Computed values

Crystal, System, Functional, Remark, Theoretical gap between the doped cell's filled and empty bands (at the sampled k-points) [eV]
In2O3 (Ia-3) doped on O sites at an atomic ratio Se/(Se + O) = 4.17% (1.9×10²¹ cm⁻³), "periodic array of neutral dopants, at the undoped r2SCAN lattice, no spin-orbit coupling", r²SCAN, not checked against measurements; other states lie between the host-like edges, 1.104
Ge (Fd-3m) with S on 3.12% of the Ge sites (1.4×10²¹ cm⁻³), "periodic array of neutral dopants, at the undoped r2SCAN lattice, no spin-orbit coupling, conduction band edge taken at L", HSE06 on r2SCAN geometries, not checked against measurements; a negative gap means that bands overlap; its carriers are neither clearly free nor bound, -0.199
InAlP2 in the P-4m2 structure with 12.5% C occupancy of the Al sublattice (1.4×10²¹ cm⁻³), "ordered alloy, periodic array of neutral dopants, at the undoped r2SCAN lattice, site symmetry m, no spin-orbit coupling", HSE06 on r2SCAN geometries, "not checked against measurements; another form is close in energy, and other methods may prefer it", 1.072